{"compound": "InPb4Te5 (1 0 0) surface", "space_group": "No. 139", "system": "4.5 Å slab", "method": "AM05", "remark": "doubtful", "density of electronic states g(E) within roughly 0.2 eV on either side of the Fermi level [states/eV per atom]": 0.130}
{"compound": "ZrTa2C3", "space_group": "No. 71", "method": "vdW-DF-cx", "density of electronic states g(E) within roughly 0.2 eV on either side of the Fermi level [states/eV per atom]": 0.291}
{"compound": "W2MoS5Se", "system": "atomically thin sheet", "method": "HSE06@PBE", "remark": "doubtful", "EA [eV]": 3.79}
{"compound": "WMoN", "space_group": "No. 160", "method": "PET-MAD-S 1.6 (machine-learned potential)", "cell volume per atom [Å³/atom]": 12.0}
{"compound": "Ti8CN3", "space_group": "No. 65", "method": "LDA", "remark": "doubtful: it includes the strain energy of another functional's geometry", "formation enthalpy [eV atom⁻¹]": -1.54}
{"compound": "B20 nickel monosilicide (0 0 1) surface", "space_group": "No. 198", "system": "11.2 Å slab", "method": "r²SCAN", "E_surf [J m-2]": 0.88}
{"compound": "Ti5AlI2", "space_group": "No. 139", "system": "atomically thin sheet, 1-layer", "method": "PBE+D3(BJ)", "nearest-neighbor distance averaged over all atoms [Å]": 2.794, "thickness between the outermost atoms [Å]": 8.304, "cell parameter a [Å]": 3.907}
{"compound": "boron phosphide", "space_group": "No. 194", "system": "atomically thin sheet, 3 monolayers", "method": "rev-vdW-DF2", "EA [eV]": 5.13}
{"compound": "Sb4SeS5", "space_group": "No. 8", "system": "atomically thin sheet, 2 monolayers", "method": "PBE+D3", "remark": "doubtful", "ionisation energy [eV]": 5.49}
{"compound": "Al2PAs", "space_group": "No. 8", "method": "GGA-PBE", "separation of the closest pair of atoms [Å]": 2.388}
{"compound": "Cs2Mn3S4", "space_group": "Ibam", "system": "Fe substituting for Mn (site 1 of 2), 16.7% Fe", "method": "GGA-PBEsol", "remark": "not the ground state", "cell spin magnetic moment [μB]": 27, "maximum local spin moment [μB]": 4.184}
{"compound": "ThCr2Si2-type ScCo2Si2", "method": "GGA-PBEsol", "cell volume per atom [Å³/atom]": 13.3}
{"compound": "Mg2Cd2ZnHg3Te8", "space_group": "No. 8", "method": "r2SCANh", "computed bandgap [eV]": 1.35}
{"compound": "SnSb2Se2Te2", "space_group": "No. 160", "method": "LDA", "computed ε(lowest unoccupied) − ε(highest occupied) [eV]": 0.000}
{"compound": "In2ScN3", "space_group": "Cmc21", "system": "neutral In vacancy (site 1 of 2), 24-atom cell, from the pure elements", "method": "r²SCAN", "remark": "doubtful: it includes the strain energy of another functional's geometry", "defect formation energy [eV]": 6.45}
{"compound": "TiVSiGe", "space_group": "Pmm2", "system": "Ta substituting for Ti (next to 4 Ge, 2 Si and 6 Ti), 1 in 8", "method": "GGA-PBE", "energy of substitution [eV]": 0.58}
{"compound": "rock-salt PbTe", "space_group": "Fm-3m", "system": "(001) surface, 13.1 Å film", "method": "PBE+SOC", "EA [eV]": 4.04, "measured": "PbTe (Fm-3m): electron affinity 4.7 eV"}
{"compound": "SnGeHf2O6", "system": "atomically thin sheet", "method": "r²SCAN", "remark": "doubtful", "EA [eV]": 2.66}
{"compound": "germanium monosulfide", "space_group": "No. 160", "system": "neutral interstitial H (H_i), 32 atoms/cell", "method": "GGA-PBEsol", "largest atomic shift in the host crystal [Å]": 0.581}
{"compound": "cubic SrF2", "space_group": "Fm-3m", "system": "In substituting for Sr, 1 in 8", "method": "GGA-PBEsol", "computed widest band gap in the vicinity of the Fermi level [eV]": 3.653, "computed ε(lowest unoccupied) − ε(highest occupied) [eV]": 0.167}
{"compound": "wurtzite lithium iodide (10-10) surface", "system": "11.9 Å slab", "method": "GGA-PBE", "nearest-neighbor distance averaged over all atoms [Å]": 2.721, "film thickness (nucleus to nucleus) [Å]": 9.512, "separation of the closest pair of atoms [Å]": 2.643}
{"compound": "Ni2Cu3 (1 0 0) surface", "space_group": "No. 12", "system": "3.6 Å slab", "method": "r2SCAN+rVV10", "net magnetic moment μ [μ_B/atom]": 0.27}
{"compound": "Pt2Mo-type VNi2 (0 0 1) surface", "space_group": "No. 71", "system": "3.8 Å slab", "method": "GGA-PBEsol", "density of electronic states g(E) within roughly 0.2 eV on either side of the Fermi level [states/eV per atom]": 2.017}
{"compound": "Sc3Sb3SeS2Te6", "system": "atomically thin sheet", "method": "GGA-PBE", "remark": "doubtful: the cell and its end members may not have kept one structure", "mixing energy relative to isostructural ScSbSeTe2 and ScSbSTe2 sheets [meV atom⁻¹]": 0.625}